Formula & System & Functional & Remark & Result \\
\hline
5-atom Mo cluster on α-cristobalite SiO2(101) at 4.9 F nm⁻² & minimum-energy piled-up or vertical arrangement & r2SCAN+rVV10 & - & minimum Mo-Mo interatomic distance in the cluster 2.20 angstrom; nearest-neighbor distance to a surface F atom 2.18 angstrom; total Bader charge of the cluster 1.00 e; net spin magnetisation of the cluster by Hirshfeld partitioning 0.1 μB; cluster–support adhesion energy, E_adh (gas-phase cluster fixed in the adsorbed geometry as reference, positive for binding) 2.59 eV \\
6-atom molybdenum nucleus on the clean RuAl(110) surface & minimum-energy piled-up or vertical arrangement & GGA-PBEsol & - & minimum Mo-Mo interatomic distance in the cluster 2.34 angstrom; nearest-neighbor distance to a surface Ru atom 2.45 angstrom; total Bader charge of the cluster 0.20 e; net spin magnetisation of the cluster by Hirshfeld partitioning 0.0 μB; cluster–support adhesion energy, E_adh (gas-phase cluster fixed in the adsorbed geometry as reference, positive for binding) 17.79 eV \\
Mo_2 cluster on the clean m-HfO2(-111) surface & lowest-energy flat-lying configuration & r2SCAN+rVV10 & - & minimum Mo-Mo interatomic distance in the cluster 2.01 angstrom; nearest-neighbor distance to a surface O atom 2.14 angstrom; total Bader charge of the cluster 0.37 e; net spin magnetisation of the cluster by Hirshfeld partitioning 0.0 μB; cluster–support adhesion energy, E_adh (gas-phase cluster fixed in the adsorbed geometry as reference, positive for binding) 2.76 eV \\
Mo_3 cluster on a 1T-SnS2 monolayer & lowest-energy flat-lying configuration & r2SCAN+rVV10 & the flat form isn't level & minimum Mo-Mo interatomic distance in the cluster 2.09 angstrom; nearest-neighbor distance to a surface S atom 2.31 angstrom; total Bader charge of the cluster 1.77 e; net spin magnetisation of the cluster by Hirshfeld partitioning 0.1 μB; cluster–support adhesion energy, E_adh (gas-phase cluster fixed in the adsorbed geometry as reference, positive for binding) 6.48 eV \\
a 6-atom Mo cluster on bare β-Mo2N(001) & lowest heaped or upright form & GGA-PBEsol & - & minimum Mo-Mo interatomic distance in the cluster 2.38 angstrom; nearest-neighbor distance to a surface N atom 2.03 angstrom; total Bader charge of the cluster 0.48 e; net spin magnetisation of the cluster by Hirshfeld partitioning 0.0 μB; cluster–support adhesion energy, E_adh (gas-phase cluster fixed in the adsorbed geometry as reference, positive for binding) 17.67 eV \\
graphene-supported Mo_5 cluster & lowest-energy flat-lying configuration & r2SCAN+rVV10 & - & minimum Mo-Mo interatomic distance in the cluster 2.10 angstrom; nearest-neighbor distance to a surface C atom 2.24 angstrom; total Bader charge of the cluster 1.69 e; net spin magnetisation of the cluster by Hirshfeld partitioning 0.9 μB; cluster–support adhesion energy, E_adh (gas-phase cluster fixed in the adsorbed geometry as reference, positive for binding) 2.86 eV \\
Mo_4 on F-terminated TiN(111), F filling every site of the next N layer & lowest-energy flat-lying configuration & r2SCAN+rVV10 & an idealized termination; the flat form isn't level & minimum Mo-Mo interatomic distance in the cluster 2.26 angstrom; nearest-neighbor distance to a surface F atom 2.21 angstrom; total Bader charge of the cluster 0.96 e; net spin magnetisation of the cluster by Hirshfeld partitioning 1.0 μB; cluster–support adhesion energy, E_adh (gas-phase cluster fixed in the adsorbed geometry as reference, positive for binding) 1.35 eV \\
4-atom Mo nanocluster on β-Si3N4(10-10) whose surface holds 4.5 NH2 and 4.5 NH per nm² & minimum-energy piled-up or vertical arrangement & r2SCAN+rVV10 & may include a change of the surface itself & minimum Mo-Mo interatomic distance in the cluster 2.20 angstrom; nearest-neighbor distance to a surface N atom 2.22 angstrom; total Bader charge of the cluster 0.13 e; net spin magnetisation of the cluster by Hirshfeld partitioning 0.0 μB; cluster–support adhesion energy, E_adh (gas-phase cluster fixed in the adsorbed geometry as reference, positive for binding) 4.06 eV \\